Calculated properties

Crystal & Symmetry & Functional & Mean separation ⟨d⟩ between platinum and its 12 closest neighbors [Å] \\
\hline
PdPt$_{5}$NiSn & #47 & r2SCAN meta-GGA & 2.783 \\